First-principles data

1. orthorhombic ZnGeAsP (I212121, orthorhombic): Boltzmann equation in r2SCAN share of the lattice thermal conductivity that is tunnelling between modes at 300 K by the Boltzmann equation in r2SCAN 0.43 %, ratio of the best direction's lattice thermal conductivity to the worst's at 300 K by the Boltzmann equation in r2SCAN 1.05, lattice thermal conductivity in its worst direction at 300 K by the Boltzmann equation in r2SCAN 22.28 W/(m K), mean width of the phonons, as a share of their frequency, at 300 K by the Boltzmann equation in r2SCAN 0.74 %, mean lattice thermal conductivity in r2SCAN at 300 K 22.66 W/(m K)
2. cubic ordered Cd0.75Zn0.25S (P-43m, cubic): Boltzmann equation in r2SCAN+rVV10 share of the lattice thermal conductivity that is tunnelling between modes at 300 K by the Boltzmann equation in r2SCAN 2.14 %, ratio of the best direction's lattice thermal conductivity to the worst's at 300 K by the Boltzmann equation in r2SCAN 1.00, lattice thermal conductivity in its worst direction at 300 K by the Boltzmann equation in r2SCAN 9.38 W/(m K), mean width of the phonons, as a share of their frequency, at 300 K by the Boltzmann equation in r2SCAN 0.85 %, mean lattice thermal conductivity in r2SCAN with dispersion forces at 300 K 9.38 W/(m K)
3. rhombohedral ThNF (R-3m, rhombohedral): Boltzmann equation in r2SCAN share of the lattice thermal conductivity that is tunnelling between modes at 300 K by the Boltzmann equation in r2SCAN 1.85 %, ratio of the best direction's lattice thermal conductivity to the worst's at 300 K by the Boltzmann equation in r2SCAN 2.20, lattice thermal conductivity in its worst direction at 300 K by the Boltzmann equation in r2SCAN 4.70 W/(m K), mean width of the phonons, as a share of their frequency, at 300 K by the Boltzmann equation in r2SCAN 1.63 %, mean lattice thermal conductivity in r2SCAN at 300 K 8.47 W/(m K)
4. orthorhombic Hf3RhO (Cmcm, orthorhombic): Boltzmann equation in r2SCAN share of the lattice thermal conductivity that is tunnelling between modes at 300 K by the Boltzmann equation in r2SCAN 4.44 %, mean width of the phonons, as a share of their frequency, at 300 K by the Boltzmann equation in r2SCAN 2.24 %
5. monoclinic NbIBr2Cl (C2/m, monoclinic): Boltzmann equation in r2SCAN+rVV10 share of the lattice thermal conductivity that is tunnelling between modes at 300 K by the Boltzmann equation in r2SCAN 5.79 %, ratio of the best direction's lattice thermal conductivity to the worst's at 300 K by the Boltzmann equation in r2SCAN 5.59, lattice thermal conductivity in its worst direction at 300 K by the Boltzmann equation in r2SCAN 0.61 W/(m K), mean width of the phonons, as a share of their frequency, at 300 K by the Boltzmann equation in r2SCAN 2.32 %, mean lattice thermal conductivity in r2SCAN with dispersion forces at 300 K 1.56 W/(m K)
6. In2TeSe4 (I4/m): Boltzmann equation in r2SCAN+rVV10 share of the lattice thermal conductivity that is tunnelling between modes at 300 K by the Boltzmann equation in r2SCAN 2.39 %, ratio of the best direction's lattice thermal conductivity to the worst's at 300 K by the Boltzmann equation in r2SCAN 1.35, lattice thermal conductivity in its worst direction at 300 K by the Boltzmann equation in r2SCAN 2.93 W/(m K), mean width of the phonons, as a share of their frequency, at 300 K by the Boltzmann equation in r2SCAN 1.90 %, mean lattice thermal conductivity at 300 K by the Boltzmann equation in r2SCAN 3.26 W/(m K)
7. rhombohedral CdCN2 (R-3m, rhombohedral): Boltzmann equation in r2SCAN share of the lattice thermal conductivity that is tunnelling between modes at 300 K by the Boltzmann equation in r2SCAN 7.72 %, ratio of the best direction's lattice thermal conductivity to the worst's at 300 K by the Boltzmann equation in r2SCAN 1.65, lattice thermal conductivity in its worst direction at 300 K by the Boltzmann equation in r2SCAN 5.65 W/(m K), mean width of the phonons, as a share of their frequency, at 300 K by the Boltzmann equation in r2SCAN 4.57 %, mean lattice thermal conductivity at 300 K by the Boltzmann equation in r2SCAN 6.87 W/(m K)
8. tetragonal CuZn2GaTe4 (I-42m, tetragonal): Boltzmann equation in r2SCAN share of the lattice thermal conductivity that is tunnelling between modes at 300 K by the Boltzmann equation in r2SCAN 1.04 %, ratio of the best direction's lattice thermal conductivity to the worst's at 300 K by the Boltzmann equation in r2SCAN 1.02, lattice thermal conductivity in its worst direction at 300 K by the Boltzmann equation in r2SCAN 12.05 W/(m K), mean width of the phonons, as a share of their frequency, at 300 K by the Boltzmann equation in r2SCAN 0.99 %, mean lattice thermal conductivity in r2SCAN at 300 K 12.2 W/(m K)
9. zircon-type ErVO4: Boltzmann equation in r2SCAN share of the lattice thermal conductivity that is tunnelling between modes at 300 K by the Boltzmann equation in r2SCAN 5.00 %, ratio of the best direction's lattice thermal conductivity to the worst's at 300 K by the Boltzmann equation in r2SCAN 1.24, lattice thermal conductivity in its worst direction at 300 K by the Boltzmann equation in r2SCAN 7.27 W/(m K), mean width of the phonons, as a share of their frequency, at 300 K by the Boltzmann equation in r2SCAN 2.10 %, mean lattice thermal conductivity in r2SCAN at 300 K 7.8 W/(m K)
10. Ra3Ir2O9 (R-3c): Boltzmann equation in r2SCAN share of the lattice thermal conductivity that is tunnelling between modes at 300 K by the Boltzmann equation in r2SCAN 10.03 %, mean width of the phonons, as a share of their frequency, at 300 K by the Boltzmann equation in r2SCAN 1.69 %
11. Al2Ge2O7 (C2/c): Boltzmann equation in r2SCAN share of the lattice thermal conductivity that is tunnelling between modes at 300 K by the Boltzmann equation in r2SCAN 4.60 %, ratio of the best direction's lattice thermal conductivity to the worst's at 300 K by the Boltzmann equation in r2SCAN 1.07, lattice thermal conductivity in its worst direction at 300 K by the Boltzmann equation in r2SCAN 11.63 W/(m K), mean width of the phonons, as a share of their frequency, at 300 K by the Boltzmann equation in r2SCAN 1.26 %, mean lattice thermal conductivity in r2SCAN at 300 K 12.09 W/(m K)
12. trigonal ZnIn2Se4 (P-3m1, trigonal): Boltzmann equation in r2SCAN+rVV10 share of the lattice thermal conductivity that is tunnelling between modes at 300 K by the Boltzmann equation in r2SCAN 3.11 %, ratio of the best direction's lattice thermal conductivity to the worst's at 300 K by the Boltzmann equation in r2SCAN 6.91, lattice thermal conductivity in r2SCAN with dispersion forces at 300 K in the worst direction 0.71 W/(m K), mean width of the phonons, as a share of their frequency, in r2SCAN with dispersion forces at 300 K 3.4 %, mean lattice thermal conductivity at 300 K by the Boltzmann equation in r2SCAN 3.50 W/(m K)
13. ErSiO (R-3m): Boltzmann equation in r2SCAN share of the lattice thermal conductivity that is tunnelling between modes at 300 K by the Boltzmann equation in r2SCAN 0.68 %, ratio of the best direction's lattice thermal conductivity to the worst's at 300 K by the Boltzmann equation in r2SCAN 2.38, lattice thermal conductivity in its worst direction at 300 K by the Boltzmann equation in r2SCAN 7.61 W/(m K), mean width of the phonons, as a share of their frequency, at 300 K by the Boltzmann equation in r2SCAN 1.10 %, mean lattice thermal conductivity at 300 K by the Boltzmann equation in r2SCAN 14.58 W/(m K), mean lattice thermal conductivity in r2SCAN at 300 K in grains of 20 nm 4.25 W/(m K)
14. tetragonal Cd3BeS4 (I-42m, tetragonal): Boltzmann equation in r2SCAN share of the lattice thermal conductivity that is tunnelling between modes at 300 K by the Boltzmann equation in r2SCAN 1.41 %, ratio of the lattice thermal conductivity in r2SCAN at 300 K in the best direction to that in the worst 1.14, lattice thermal conductivity in r2SCAN at 300 K in the worst direction 5.90 W/(m K), mean width of the phonons, as a share of their frequency, in r2SCAN at 300 K 1.3 %, mean lattice thermal conductivity at 300 K by the Boltzmann equation in r2SCAN 6.44 W/(m K)
15. Y3ScO6 (Ia-3): Boltzmann equation in r2SCAN share of the lattice thermal conductivity that is tunnelling between modes at 300 K by the Boltzmann equation in r2SCAN 8.39 %, ratio of the best direction's lattice thermal conductivity to the worst's at 300 K by the Boltzmann equation in r2SCAN 1.00, lattice thermal conductivity in its worst direction at 300 K by the Boltzmann equation in r2SCAN 8.89 W/(m K), mean width of the phonons, as a share of their frequency, in r2SCAN at 300 K 1.7 %, mean lattice thermal conductivity at 300 K by the Boltzmann equation in r2SCAN 8.89 W/(m K)
16. δ-Lu6UO12: Boltzmann equation in r2SCAN share of the lattice thermal conductivity that is tunnelling between modes at 300 K by the Boltzmann equation in r2SCAN 8.42 %, ratio of the best direction's lattice thermal conductivity to the worst's at 300 K by the Boltzmann equation in r2SCAN 1.33, lattice thermal conductivity in its worst direction at 300 K by the Boltzmann equation in r2SCAN 4.74 W/(m K), mean width of the phonons, as a share of their frequency, at 300 K by the Boltzmann equation in r2SCAN 2.11 %, mean lattice thermal conductivity at 300 K by the Boltzmann equation in r2SCAN 5.25 W/(m K), mean lattice thermal conductivity in r2SCAN at 300 K in grains of 20 nm 2.03 W/(m K)
17. cubic ordered Mg0.75Zn0.25S (P-43m, cubic): Boltzmann equation in r2SCAN+rVV10 share of the lattice thermal conductivity that is tunnelling between modes at 300 K by the Boltzmann equation in r2SCAN 1.43 %, ratio of the best direction's lattice thermal conductivity to the worst's at 300 K by the Boltzmann equation in r2SCAN 1.00, lattice thermal conductivity in its worst direction at 300 K by the Boltzmann equation in r2SCAN 17.44 W/(m K), mean width of the phonons, as a share of their frequency, at 300 K by the Boltzmann equation in r2SCAN 0.81 %, mean lattice thermal conductivity at 300 K by the Boltzmann equation in r2SCAN 17.44 W/(m K)
18. monoclinic Cu2MgSiSe3S (Cm, monoclinic): Boltzmann equation in r2SCAN share of the lattice thermal conductivity that is tunnelling between modes at 300 K by the Boltzmann equation in r2SCAN 2.28 %, ratio of the best direction's lattice thermal conductivity to the worst's at 300 K by the Boltzmann equation in r2SCAN 1.14, lattice thermal conductivity in its worst direction at 300 K by the Boltzmann equation in r2SCAN 4.34 W/(m K), mean width of the phonons, as a share of their frequency, at 300 K by the Boltzmann equation in r2SCAN 2.53 %, mean lattice thermal conductivity in r2SCAN at 300 K 4.6 W/(m K)
19. orthorhombic Ca5Ga6O14 (Cmc21, orthorhombic): Boltzmann equation in r2SCAN share of the lattice thermal conductivity that is tunnelling between modes at 300 K by the Boltzmann equation in r2SCAN 32.82 %, mean width of the phonons, as a share of their frequency, in r2SCAN at 300 K 3.0 %
20. hexagonal InAlO3 (P63/mmc, hexagonal): Boltzmann equation in r2SCAN share of the lattice thermal conductivity that is tunnelling between modes at 300 K by the Boltzmann equation in r2SCAN 0.96 %, ratio of the best direction's lattice thermal conductivity to the worst's at 300 K by the Boltzmann equation in r2SCAN 1.15, lattice thermal conductivity in its worst direction at 300 K by the Boltzmann equation in r2SCAN 26.32 W/(m K), mean width of the phonons, as a share of their frequency, at 300 K by the Boltzmann equation in r2SCAN 1.04 %, mean lattice thermal conductivity at 300 K by the Boltzmann equation in r2SCAN 28.91 W/(m K)
21. monoclinic Cs3Bi7Se12 (Cm, monoclinic): Boltzmann equation in r2SCAN share of the lattice thermal conductivity that is tunnelling between modes at 300 K by the Boltzmann equation in r2SCAN 34.83 %, ratio of the best direction's lattice thermal conductivity to the worst's at 300 K by the Boltzmann equation in r2SCAN 2.87, lattice thermal conductivity in its worst direction at 300 K by the Boltzmann equation in r2SCAN 0.31 W/(m K), mean width of the phonons, as a share of their frequency, at 300 K by the Boltzmann equation in r2SCAN 6.45 %, mean lattice thermal conductivity at 300 K by the Boltzmann equation in r2SCAN 0.61 W/(m K)
22. orthorhombic La3GaSe6 (Cmc21, orthorhombic): Boltzmann equation in r2SCAN+rVV10 share of the lattice thermal conductivity that is tunnelling between modes at 300 K by the Boltzmann equation in r2SCAN 7.67 %, ratio of the lattice thermal conductivity in r2SCAN with dispersion forces at 300 K in the best direction to that in the worst 1.26, lattice thermal conductivity in r2SCAN with dispersion forces at 300 K in the worst direction 1.86 W/(m K), mean width of the phonons, as a share of their frequency, in r2SCAN with dispersion forces at 300 K 1.3 %, mean lattice thermal conductivity at 300 K by the Boltzmann equation in r2SCAN 2.14 W/(m K)
23. ilmenite-type TiSnO3: Boltzmann equation in r2SCAN+rVV10 share of the lattice thermal conductivity that is tunnelling between modes at 300 K by the Boltzmann equation in r2SCAN 3.15 %, mean width of the phonons, as a share of their frequency, at 300 K by the Boltzmann equation in r2SCAN 3.16 %, mean lattice thermal conductivity at 300 K by the Boltzmann equation in r2SCAN 10.58 W/(m K)
24. rhombohedral Ba2Hf7O16 (R-3, rhombohedral): Boltzmann equation in r2SCAN share of the lattice thermal conductivity that is tunnelling between modes at 300 K by the Boltzmann equation in r2SCAN 14.00 %, ratio of the best direction's lattice thermal conductivity to the worst's at 300 K by the Boltzmann equation in r2SCAN 1.56, lattice thermal conductivity in its worst direction at 300 K by the Boltzmann equation in r2SCAN 3.93 W/(m K), mean width of the phonons, as a share of their frequency, at 300 K by the Boltzmann equation in r2SCAN 2.70 %, mean lattice thermal conductivity in r2SCAN at 300 K 4.67 W/(m K)
25. B3 BeS: Boltzmann equation in r2SCAN share of the lattice thermal conductivity that is tunnelling between modes at 300 K by the Boltzmann equation in r2SCAN 0.00 %, ratio of the best direction's lattice thermal conductivity to the worst's at 300 K by the Boltzmann equation in r2SCAN 1.00, lattice thermal conductivity in its worst direction at 300 K by the Boltzmann equation in r2SCAN 150.09 W/(m K), mean width of the phonons, as a share of their frequency, at 300 K by the Boltzmann equation in r2SCAN 0.30 %, mean lattice thermal conductivity in r2SCAN at 300 K 150.1 W/(m K)
26. trigonal ordered Sn0.25Si0.75O2 (P3221, trigonal): Boltzmann equation in r2SCAN share of the lattice thermal conductivity that is tunnelling between modes at 300 K by the Boltzmann equation in r2SCAN 26.00 %, mean width of the phonons, as a share of their frequency, in r2SCAN at 300 K 2.7 %, mean lattice thermal conductivity in r2SCAN at 300 K 1.89 W/(m K)
27. tetragonal Cu2MgSiTe4 (I-42m, tetragonal): Boltzmann equation in r2SCAN share of the lattice thermal conductivity that is tunnelling between modes at 300 K by the Boltzmann equation in r2SCAN 1.00 %, ratio of the best direction's lattice thermal conductivity to the worst's at 300 K by the Boltzmann equation in r2SCAN 1.26, lattice thermal conductivity in its worst direction at 300 K by the Boltzmann equation in r2SCAN 5.26 W/(m K), mean width of the phonons, as a share of their frequency, at 300 K by the Boltzmann equation in r2SCAN 1.20 %, mean lattice thermal conductivity at 300 K by the Boltzmann equation in r2SCAN 6.16 W/(m K)
28. triclinic CaSi2O5: Boltzmann equation in r2SCAN share of the lattice thermal conductivity that is tunnelling between modes at 300 K by the Boltzmann equation in r2SCAN 10.90 %, ratio of the best direction's lattice thermal conductivity to the worst's at 300 K by the Boltzmann equation in r2SCAN 2.10, lattice thermal conductivity in its worst direction at 300 K by the Boltzmann equation in r2SCAN 4.20 W/(m K), mean width of the phonons, as a share of their frequency, at 300 K by the Boltzmann equation in r2SCAN 1.31 %, mean lattice thermal conductivity in r2SCAN at 300 K 6.72 W/(m K)
29. tetragonal Cd2SnSiP4 (I-4, tetragonal): Boltzmann equation in r2SCAN+rVV10 share of the lattice thermal conductivity that is tunnelling between modes at 300 K by the Boltzmann equation in r2SCAN 0.47 %, ratio of the lattice thermal conductivity in r2SCAN with dispersion forces at 300 K in the best direction to that in the worst 1.18, lattice thermal conductivity in r2SCAN with dispersion forces at 300 K in the worst direction 10.66 W/(m K), mean width of the phonons, as a share of their frequency, in r2SCAN with dispersion forces at 300 K 1.0 %, mean lattice thermal conductivity at 300 K by the Boltzmann equation in r2SCAN 11.91 W/(m K)
30. hexagonal BaGa(BO3)F2 (P-62c, hexagonal): Boltzmann equation in r2SCAN share of the lattice thermal conductivity that is tunnelling between modes at 300 K by the Boltzmann equation in r2SCAN 8.98 %, ratio of the best direction's lattice thermal conductivity to the worst's at 300 K by the Boltzmann equation in r2SCAN 1.01, lattice thermal conductivity in its worst direction at 300 K by the Boltzmann equation in r2SCAN 2.54 W/(m K), mean width of the phonons, as a share of their frequency, at 300 K by the Boltzmann equation in r2SCAN 2.83 %, mean lattice thermal conductivity in r2SCAN at 300 K 2.55 W/(m K)
31. orthorhombic ErYAl2O6 (Pmc21, orthorhombic): Boltzmann equation in r2SCAN share of the lattice thermal conductivity that is tunnelling between modes at 300 K by the Boltzmann equation in r2SCAN 6.41 %, ratio of the lattice thermal conductivity in r2SCAN at 300 K in the best direction to that in the worst 1.17, lattice thermal conductivity in r2SCAN at 300 K in the worst direction 8.46 W/(m K), mean width of the phonons, as a share of their frequency, in r2SCAN at 300 K 1.5 %, mean lattice thermal conductivity at 300 K by the Boltzmann equation in r2SCAN 9.26 W/(m K)
32. rhombohedral Sc2TlP (R-3m, rhombohedral): Boltzmann equation in r2SCAN share of the lattice thermal conductivity that is tunnelling between modes at 300 K by the Boltzmann equation in r2SCAN 1.73 %, mean width of the phonons, as a share of their frequency, at 300 K by the Boltzmann equation in r2SCAN 2.10 %